rev-vdW-DF2 run on MoO₂(CH₃)F* → MoO₂F* + CH₃* on Mo(110) finished: dTS(Mo-C), breaking bond = 3.04 Å, imaginary frequency of the transition state (magnitude, rigid slab) = 204 1/cm, Bader charge on the adsorbate in the transition state (net) = -2.16 e, ΔZPE‡ (forward) = -0.03 eV